DFT results

Formula; Case; Theory; Remark; Result
α-cristobalite SiO₂(101) with a single-silanol surface concentration of 4.9 × 10¹⁴ cm⁻²; "reaction O-Ta(NMe2)4* + H2 → O-TaH(NMe2)3* + HNMe2 (co-reactant's ligand exchange; following O-H* + Ta(NMe2)5 → O-Ta(NMe2)4* + HNMe2; the grafted Ta is bonded to one O of the surface), cell area 1.63 nm²"; r2SCAN+rVV10; this method missed its lab check on barriers; "activation barrier (from the adsorbed state) 0.90 eV; transition-state energy (relative to the separated reactants) 0.84 eV; reverse barrier (from the adsorbed products) 1.07 eV; overall barrier (largest rise from any state to a later one, desorption included) 1.08 eV"
otherwise uncovered (110) surface of InP; "reaction H2(g) + CH3* → H* + CH4(g) (exchange with a surface group; the molecule's H atom bonds to the surface group's C atom, and the rest of the molecule stays on the surface) at a surface In atom, with an H-terminated P neighbour, 1.47 nm² supercell"; HSE06-D3(BJ)//r2SCAN+rVV10; not checked against measurements; "activation barrier (from the adsorbed state) 1.31 eV; transition-state energy (relative to the separated reactants) 1.18 eV; reverse barrier (from the adsorbed products) 1.53 eV; overall barrier (largest rise from any state to a later one, desorption included) 1.31 eV"
Ge(001)-(2×1) with no spectator adsorbates around the reaction site; "reaction GeCl3* → GeCl2* + Cl* (decomposition of an adsorbed fragment; the group's Cl moves to a surface Ge atom that is two bonds from its site, and its Ge atom bonds to a surface Ge atom that is two bonds from its site) at the two atoms of one dimer (Ge-GeCl3 and Ge-Cl), 2.56 nm² supercell"; HSE06-D3(BJ)//r2SCAN+rVV10; "r2SCAN+rVV10 missed its lab check on barriers; a higher saddle may lie on the way; a state with two lone dangling bonds may have a lower, spin-polarized form; other bonds change too"; "activation barrier 1.05 eV; reverse barrier 1.04 eV"
silicon (100) surface in the 2×1 reconstruction with one hydrogen atom at each end of every dimer; etch step (*Si)2(*SiH)Si• + Cl2(g) → (*Si)2(*SiH)SiCl + Cl(g) (the dangling bond taking Cl from Cl2), cell area 1.18 nm²; r2SCAN+rVV10; "this method missed its lab check on barriers; semilocal DFT tends to lower or remove radicals' barriers"; activation barrier (from the adsorbed state) 0.11 eV
hydroxylated monoclinic HfO2(-111), with 2.3 terminal OH and 2.3 bridging OH per nm²; reaction O-H* + SiMe3(OEt) → O-SiMe3* + EtOH (first ligand exchange), 1.31 nm² cell; RPBE//r2SCAN+rVV10; "r2SCAN+rVV10 missed its lab check on barriers; a higher saddle may lie on the way; other bonds change too"; activation barrier (largest rise from a minimum to a saddle) 0.90 eV
Si0.5Ge0.5(100)-(2×1), with one H on each dimer atom; etch step (*Ge)2(*SiH)Ge• + NF3(g) → (*Ge)2(*SiH)GeF + NF2(g) (the dangling bond taking F from NF3), 1.22 nm² cell; HSE06-D3(BJ)//r2SCAN+rVV10 with a ωB97M-V cluster correction; "r2SCAN+rVV10 missed its lab check on barriers; one random arrangement of the alloy; semilocal DFT tends to lower or remove radicals' barriers"; "activation barrier (from the adsorbed state) 0.43 eV; transition-state energy (relative to the separated reactants) 0.29 eV; reverse barrier (from the adsorbed products) 2.74 eV; overall barrier (largest rise from any state to a later one, desorption included) 0.43 eV"
β-Si3N4(0001) with 6.0 NH2 and 6.0 NH per nm²; "reaction Al-N-H* + SiH2I2 → Al-N-SiH2I* + HI (next cycle's ligand exchange; following N-H* + AlMe3 → N-AlMe2* + CH4 and then N-AlMe2* + NH3 → N-AlMe(NH2)* + CH4 and then N-AlMe(NH2)* + NH3 → N-Al(NH2)2* + CH4; the grafted Al is bonded to one N and two NH2 of the surface), 1.50 nm² cell"; HSE06-D3(BJ)//r2SCAN+rVV10; "r2SCAN+rVV10 missed its lab check on barriers; a barrierless path may exist; a higher saddle may lie on the way; the saddle covers only a later part of the step"; "activation barrier (from the adsorbed state) 0.68 eV; transition-state energy (relative to the separated reactants) -1.22 eV; overall barrier (largest rise from any state to a later one, desorption included) 1.61 eV"
LaF₃(0001) facet; ligand transfer F* + AlCl3 → Cl* + AlFCl2, which hands Cl to a top La atom (originally bonded to 9 F), 1.33 nm² supercell; RPBE//r2SCAN+rVV10; "r2SCAN+rVV10 missed its lab check on barriers; a higher saddle may lie on the way; a lower path may exist"; "activation barrier (from the adsorbed state) 1.02 eV; transition-state energy (relative to the separated reactants) -0.03 eV; reverse barrier (from the adsorbed products) 1.60 eV; overall barrier (largest rise from any state to a later one, desorption included) 1.48 eV"